rev-vdW-DF2 gives subsurface interstitial O under the Ru(10-11) surface (the most weakly bound atom of an adsorbed layer of 4.5 O atoms/nm² (3 per cell), with the others left on the surface, most stable site up to 2.15 Å deep) a height of O above the clean surface's top atoms of -0.72 Å, a distance from O to the nearest Ru of 1.89 Å, a distance from O to the nearest other O of the layer of 3.47 Å and a Bader charge of O of -0.94 e. rev-vdW-DF2 gives the O adatom on the stepped Rh(211) surface (the most weakly bound atom of an adsorbed layer of 5.6 O atoms/nm² (4 per cell), with the others left on the surface, most stable site) a height of O above the clean surface's top atoms of 0.39 Å, a distance from O to the nearest Rh of 1.94 Å, a distance from O to the nearest other O of the layer of 3.73 Å and a Bader charge of O of -0.78 e. rev-vdW-DF2 gives interstitial oxygen under the surface of ferromagnetic cobalt(0001) (the most weakly bound atom of an adsorbed layer of 4.2 O atoms/nm² (2 per cell), with the others left on the surface, most stable site up to 2.15 Å deep) a height of O above the clean surface's top atoms of -0.69 Å, a distance from O to the nearest Co of 1.79 Å, a distance from O to the nearest other O of the layer of 3.59 Å, a Bader charge of O of -1.06 e and a change in the slab's magnetic moment of -0.7 μB. rev-vdW-DF2 predicts that atomic O on the W(110) surface (the most weakly bound atom of an adsorbed layer of 10.5 O atoms/nm² (6 per cell), with the others left on the surface, most stable site) has a height of O above the clean surface's top atoms of 1.28 Å, a distance from O to the nearest W of 2.03 Å, a distance from O to the nearest other O of the layer of 2.71 Å and a Bader charge of O of -1.04 e. rev-vdW-DF2 gives the O adatom on the mixed Co/Si-terminated CoSi2(110) surface (the most weakly bound atom of an adsorbed layer of 4.9 O atoms/nm² (4 per cell), with the others left on the surface, most stable site) a height of O above the clean surface's top atoms of 1.06 Å, a distance from O to the nearest Si of 1.70 Å and a distance from O to the nearest other O of the layer of 3.78 Å. rev-vdW-DF2 gives the transition state for O diffusion into Si-terminated ZrSi2(021) (axes c < a < b, the most weakly bound atom of an adsorbed layer of 9.8 O atoms/nm² (6 per cell), with the others left on the surface, between its most stable site up to 2.58 Å deep and that 2.58 to 5.16 Å deep) a height of O above the clean surface's top atoms of -3.31 Å, a distance from O to the nearest Si of 1.67 Å, a distance from O to the nearest Zr of 2.20 Å, a distance from O to the nearest other O of the layer of 3.83 Å and a Bader charge of O of -1.51 e.